Computed values

CuHf3O (Cmcm) | r2SCAN meta-GGA | degree of elongation of the equilibrium particle shape 1 | degree of flatness of the equilibrium particle shape 1.165 | fractional area of the dominant set of symmetry-equivalent faces on the Wulff polyhedron 23 % | Wulff-averaged surface energy 1.85 J/m^2 | ΔEf (5 nm particle) -0.975 eV per atom | particle sphericity from the Wulff construction 0.94
Ga2MoTi3 (Cmmm) | r2SCAN meta-GGA | degree of elongation of the equilibrium particle shape 1.01 | degree of flatness of the equilibrium particle shape 1.224 | fractional area of the dominant set of symmetry-equivalent faces on the Wulff polyhedron 38 % | Wulff-averaged surface energy 2.12 J/m^2 | ΔEf (5 nm particle) -0.225 eV per atom | particle sphericity from the Wulff construction 0.94
Nb3S5 (P1) | r2SCAN meta-GGA (remark: with most of the surface rearranged) | degree of elongation of the equilibrium particle shape 1.05 | degree of flatness of the equilibrium particle shape 1.69 | fractional area of the dominant set of symmetry-equivalent faces on the Wulff polyhedron 26 % | Wulff-averaged surface energy 0.94 J/m^2 | ΔEf (5 nm particle) -1.166 eV per atom | particle sphericity from the Wulff construction 0.89
orthorhombic iridium monosilicide | r2SCAN meta-GGA | degree of elongation of the equilibrium particle shape 1.01 | degree of flatness of the equilibrium particle shape 1.34 | fractional area of the dominant set of symmetry-equivalent faces on the Wulff polyhedron 39 % | Wulff-averaged surface energy 1.975 J/m^2 | ΔEf (5 nm particle) -0.506 eV per atom | particle sphericity from the Wulff construction 0.93
Pd12ScB6 (Cmc21) | r2SCAN meta-GGA (remark: with most of the surface rearranged) | degree of elongation of the equilibrium particle shape 1.05 | degree of flatness of the equilibrium particle shape 1.015 | fractional area of the dominant set of symmetry-equivalent faces on the Wulff polyhedron 23 % | Wulff-averaged surface energy 1.41 J/m^2 | ΔEf (5 nm particle) -0.113 eV per atom | particle sphericity from the Wulff construction 0.96
ScTeSe (Cmcm) | r2SCAN+rVV10 | degree of elongation of the equilibrium particle shape 1.5 | degree of flatness of the equilibrium particle shape 1.075 | fractional area of the dominant set of symmetry-equivalent faces on the Wulff polyhedron 39 % | Wulff-averaged surface energy 0.47 J/m^2 | ΔEf (5 nm particle) -1.329 eV per atom | particle sphericity from the Wulff construction 0.92
Ga2Mn3O8 (C2/m) | r2SCAN meta-GGA | degree of elongation of the equilibrium particle shape 1.11 | degree of flatness of the equilibrium particle shape 1.337 | fractional area of the dominant set of symmetry-equivalent faces on the Wulff polyhedron 33 % | Wulff-averaged surface energy 1.11 J/m^2 | ΔEf (5 nm particle) -1.950 eV per atom | particle sphericity from the Wulff construction 0.91
Au2Ga (Cmc21) | r2SCAN meta-GGA (remark: with most of the surface rearranged) | degree of elongation of the equilibrium particle shape 1.07 | degree of flatness of the equilibrium particle shape 1.275 | fractional area of the dominant set of symmetry-equivalent faces on the Wulff polyhedron 26 % | Wulff-averaged surface energy 0.71 J/m^2 | ΔEf (5 nm particle) -0.038 eV per atom | particle sphericity from the Wulff construction 0.94
Ga2Sm5Te2 (Cmce) | r2SCAN meta-GGA | degree of elongation of the equilibrium particle shape 1.01 | degree of flatness of the equilibrium particle shape 1.82 | fractional area of the dominant set of symmetry-equivalent faces on the Wulff polyhedron 46 % | Wulff-averaged surface energy 0.72 J/m^2 | ΔEf (5 nm particle) -0.935 eV per atom | particle sphericity from the Wulff construction 0.85
ordered CdSe0.25S0.75 (P-43m) | r2SCAN+rVV10 | degree of elongation of the equilibrium particle shape 1 | degree of flatness of the equilibrium particle shape 1 | fractional area of the dominant set of symmetry-equivalent faces on the Wulff polyhedron 96 % | Wulff-averaged surface energy 0.55 J/m^2 | ΔEf (5 nm particle) -0.652 eV per atom | particle sphericity from the Wulff construction 0.916
CoFe7 (P-6m2) | r2SCAN meta-GGA | degree of elongation of the equilibrium particle shape 1.08 | degree of flatness of the equilibrium particle shape 1 | fractional area of the dominant set of symmetry-equivalent faces on the Wulff polyhedron 49 % | particle sphericity from the Wulff construction 0.97 | {0001} Wulff area fraction 0.0 %
Rh3ScGe2 (P63/mmc) | r2SCAN meta-GGA | degree of elongation of the equilibrium particle shape 1 | degree of flatness of the equilibrium particle shape 1.14 | fractional area of the dominant set of symmetry-equivalent faces on the Wulff polyhedron 37 % | Wulff-averaged surface energy 1.76 J/m^2 | ΔEf (5 nm particle) -0.632 eV per atom | particle sphericity from the Wulff construction 0.97
Ni3O8 (R-3) | r2SCAN meta-GGA | degree of elongation of the equilibrium particle shape 1 | degree of flatness of the equilibrium particle shape 1.16 | Wulff-averaged surface energy 0.83 J/m^2 | ΔEf (5 nm particle) -0.487 eV per atom
SnIrCa (Pnma) | r2SCAN+rVV10 | degree of elongation of the equilibrium particle shape 1.01 | degree of flatness of the equilibrium particle shape 1.097 | fractional area of the dominant set of symmetry-equivalent faces on the Wulff polyhedron 28 % | Wulff-averaged surface energy 1.25 J/m^2 | ΔEf (5 nm particle) -0.426 eV per atom | particle sphericity from the Wulff construction 0.95
M-type gadolinium tantalate | r2SCAN meta-GGA | degree of elongation of the equilibrium particle shape 1.12 | degree of flatness of the equilibrium particle shape 1.443 | fractional area of the dominant set of symmetry-equivalent faces on the Wulff polyhedron 29 % | Wulff-averaged surface energy 1.09 J/m^2 | ΔEf (5 nm particle) -3.394 eV per atom | particle sphericity from the Wulff construction 0.91
wolframite indium tantalate | r2SCAN meta-GGA | degree of elongation of the equilibrium particle shape 1.35 | degree of flatness of the equilibrium particle shape 1.16 | fractional area of the dominant set of symmetry-equivalent faces on the Wulff polyhedron 34 % | Wulff-averaged surface energy 1.20 J/m^2 | ΔEf (5 nm particle) -2.513 eV per atom | particle sphericity from the Wulff construction 0.91
PdSbO4 (I41md) | r2SCAN meta-GGA | degree of elongation of the equilibrium particle shape 1.61 | degree of flatness of the equilibrium particle shape 1 | fractional area of the dominant set of symmetry-equivalent faces on the Wulff polyhedron 57 % | Wulff-averaged surface energy 1.071 J/m^2 | ΔEf (5 nm particle) -0.947 eV per atom | particle sphericity from the Wulff construction 0.88
K2SiSe3 (P-1) | r2SCAN+rVV10 | degree of elongation of the equilibrium particle shape 1.15 | degree of flatness of the equilibrium particle shape 1.29 | fractional area of the dominant set of symmetry-equivalent faces on the Wulff polyhedron 21 % | Wulff-averaged surface energy 0.25 J/m^2 | ΔEf (5 nm particle) -1.066 eV per atom | particle sphericity from the Wulff construction 0.898
B33 NiHf (Cmcm) | r2SCAN meta-GGA | degree of elongation of the equilibrium particle shape 1.09 | degree of flatness of the equilibrium particle shape 1.012 | fractional area of the dominant set of symmetry-equivalent faces on the Wulff polyhedron 40 % | Wulff-averaged surface energy 2.04 J/m^2 | ΔEf (5 nm particle) -0.239 eV per atom | particle sphericity from the Wulff construction 0.93
Ni5Mn3 (Cmmm) | r2SCAN meta-GGA | degree of elongation of the equilibrium particle shape 1 | degree of flatness of the equilibrium particle shape 1.03 | Wulff-averaged surface energy 2.283 J/m^2 | ΔEf (5 nm particle) -0.013 eV per atom | particle sphericity from the Wulff construction 0.95
K4ZrSe4 (P42/nmc) | r2SCAN+rVV10 | degree of elongation of the equilibrium particle shape 1.88 | degree of flatness of the equilibrium particle shape 1 | fractional area of the dominant set of symmetry-equivalent faces on the Wulff polyhedron 73 % | Wulff-averaged surface energy 0.26 J/m^2 | ΔEf (5 nm particle) -1.422 eV per atom | particle sphericity from the Wulff construction 0.83
WCo7 (P-6m2) | r2SCAN meta-GGA | degree of elongation of the equilibrium particle shape 1 | degree of flatness of the equilibrium particle shape 1.01 | fractional area of the dominant set of symmetry-equivalent faces on the Wulff polyhedron 36 % | Wulff-averaged surface energy 2.55 J/m^2 | ΔEf (5 nm particle) 0.384 eV per atom | particle sphericity from the Wulff construction 0.95
L12 Fe3Ge | r2SCAN meta-GGA | degree of elongation of the equilibrium particle shape 1 | degree of flatness of the equilibrium particle shape 1 | fractional area of the dominant set of symmetry-equivalent faces on the Wulff polyhedron 44 % | Wulff-averaged surface energy 1.911 J/m^2 | ΔEf (5 nm particle) 0.109 eV per atom | particle sphericity from the Wulff construction 0.95
PuBiO4 (I41/amd) | r2SCAN meta-GGA | degree of elongation of the equilibrium particle shape 1.09 | degree of flatness of the equilibrium particle shape 1 | fractional area of the dominant set of symmetry-equivalent faces on the Wulff polyhedron 74 % | Wulff-averaged surface energy 0.436 J/m^2 | ΔEf (5 nm particle) -2.268 eV per atom | particle sphericity from the Wulff construction 0.91
NiSb2O4 (P42/mbc) | r2SCAN+U | degree of elongation of the equilibrium particle shape 2.14 | degree of flatness of the equilibrium particle shape 1 | fractional area of the dominant set of symmetry-equivalent faces on the Wulff polyhedron 66 % | Wulff-averaged surface energy 0.45 J/m^2 | ΔEf (5 nm particle) -1.388 eV per atom | particle sphericity from the Wulff construction 0.83
Hf3N2 (P-3m1) | r2SCAN meta-GGA | degree of elongation of the equilibrium particle shape 1.1 | degree of flatness of the equilibrium particle shape 1 | fractional area of the dominant set of symmetry-equivalent faces on the Wulff polyhedron 64.7 % | Wulff-averaged surface energy 1.70 J/m^2 | ΔEf (5 nm particle) -1.306 eV per atom | particle sphericity from the Wulff construction 0.86
spinel magnesium ferrite | r2SCAN meta-GGA (remark: with most of the surface rearranged) | degree of elongation of the equilibrium particle shape 1 | degree of flatness of the equilibrium particle shape 1 | fractional area of the dominant set of symmetry-equivalent faces on the Wulff polyhedron 70 % | Wulff-averaged surface energy 1.151 J/m^2 | ΔEf (5 nm particle) -1.898 eV per atom | particle sphericity from the Wulff construction 0.89
BiGa2La5 (I4/mcm) | r2SCAN+rVV10 | degree of elongation of the equilibrium particle shape 1 | degree of flatness of the equilibrium particle shape 1.166 | fractional area of the dominant set of symmetry-equivalent faces on the Wulff polyhedron 20 % | Wulff-averaged surface energy 0.96 J/m^2 | ΔEf (5 nm particle) -0.475 eV per atom | particle sphericity from the Wulff construction 0.96
barium chromate(V) (Ba3Cr2O8) (R-3m) | r2SCAN meta-GGA | degree of elongation of the equilibrium particle shape 1 | degree of flatness of the equilibrium particle shape 1.15 | fractional area of the dominant set of symmetry-equivalent faces on the Wulff polyhedron 35 % | Wulff-averaged surface energy 0.59 J/m^2 | ΔEf (5 nm particle) -2.653 eV per atom | particle sphericity from the Wulff construction 0.95
body-centered cubic silver phosphate | r2SCAN meta-GGA | degree of elongation of the equilibrium particle shape 1 | degree of flatness of the equilibrium particle shape 1 | fractional area of the dominant set of symmetry-equivalent faces on the Wulff polyhedron 87 % | Wulff-averaged surface energy 0.47 J/m^2 | ΔEf (5 nm particle) -1.171 eV per atom | particle sphericity from the Wulff construction 0.93
Ba5SrO6 (C2/m) | r2SCAN meta-GGA | degree of elongation of the equilibrium particle shape 1.004 | degree of flatness of the equilibrium particle shape 1 | fractional area of the dominant set of symmetry-equivalent faces on the Wulff polyhedron 67 % | Wulff-averaged surface energy 0.41 J/m^2 | ΔEf (5 nm particle) -2.705 eV per atom | particle sphericity from the Wulff construction 0.81
CaRuPF (P4/nmm) | r2SCAN meta-GGA | degree of elongation of the equilibrium particle shape 1 | degree of flatness of the equilibrium particle shape 1.346 | fractional area of the dominant set of symmetry-equivalent faces on the Wulff polyhedron 31 % | Wulff-averaged surface energy 1.24 J/m^2 | ΔEf (5 nm particle) -2.083 eV per atom | particle sphericity from the Wulff construction 0.93